Computed values

compound & symmetry & system & functional & remark & isotropic component of the nickel-61 hyperfine tensor [MHz] \\
\hline
rutile SnO2 & P42/mnm & Ni on Sn's site, charge -1, spin 3/2, about D2h symmetry, nucleus: Ni with 6 O at 2.00 to 2.03 Å, part of the defect and with the most spin & HSE06 & transition-metal guests' couplings missed their lab check; the ground state is unsure; much of the isotropic part may be the PAW potential's error; the orbital term is left out, and may be large & 72.9 \\